DFT results

Compound; Symmetry; System; Method; Result
Fe2GaN; P21; (100) surface, 4.1 Å film; PET-OMat-S (machine-learned potential); specific surface energy 1.01 J/m2
diamond (C); -; substitutional Al impurity (Al_C), 1 in 32; DFT-PBEsol; energy of substitution 7.01 eV